| compound | space group | case | method | remark | result |
|---|---|---|---|---|---|
| MoCo4Rh2Ga | P4/mmm | - | LDA | doubtful: it includes the strain energy of another functional's geometry | formation enthalpy -0.17 eV per atom |
| Ta₂AlW₆Ti₃ | Imm2 | - | r2SCAN+SOC | - | DOS near EF (about ±0.4 eV) 0.882 states/eV per atom |
| Sr₂CaZn | P4mm | - | r2SCAN | - | ρλ perpendicular to the c-axis 22.50 10⁻¹⁶ Ω m²; ρ × λ parallel to the c axis 20.47 10⁻¹⁶ Ω m² |
| MgTiN₂ | R3̄m | at 1.5 GPa | r2SCAN | - | cell volume per atom 9.7 Å³ per atom |
| Ba₂PdCu | R3m | - | optPBE-vdW | - | minimum optical phonon frequency ω_min at the Γ point (imaginary modes negative) 51.92 cm^-1 |
| Cu₂PbSTeSe | P2₁ | - | PET-MAD-S 1.6 (machine-learned potential) | without LO-TO splitting | highest optical phonon frequency at Γ 297 cm^-1 |
| Ti₃VO₆ | R3 | - | PBEsol | - | formation enthalpy -2.86 eV per atom |
| Sn₂Pt₂S₆TeSe | Cm | - | LDA | doubtful: it includes the strain energy of another functional's geometry | formation enthalpy -0.47 eV per atom |
| TaPd₆Sn | P4/mmm | - | HSE06 | - | bulk modulus K 187 GPa |
| TaMo3Se7Te | P3m1 | at 1.5 GPa | rVV10 | without LO-TO splitting | highest optical phonon frequency at Γ 322 cm^-1 |
| CdNbNi₂ | P4/mmm | in the CdNbPt₂ lattice | PBEsol | doubtful | average vF 3.676 10⁵ m/s |
| TaPt2 | Immm | at 12 GPa | r2SCAN | - | a 2.788 Å; cell parameter along the b axis 3.884 Å; cell length c 8.411 Å; crystal density 20.82 g/cm3; mean nearest-neighbour distance 2.760 Å; shortest center-to-vertex distance in the Ta coordination polyhedron 2.760 Å |
| Ag₃TaSSe₃ | R3m | (0001)-plane biaxial strain: -0.75% | PBEsol | without LO-TO splitting | highest optical phonon frequency at Γ 378 cm^-1 |
| Sn₄SiGe₃ | Cm | - | HSE06 | - | formation enthalpy 0.07 eV per atom |
| Zr8Ni3Ge | P422 | - | PET-OMat-S (machine-learned potential) | - | formation enthalpy -0.40 eV per atom |
| cubic ferrosoferric oxide | - | at 15 GPa | r2SCAN | - | calculated band gap 0.00 eV |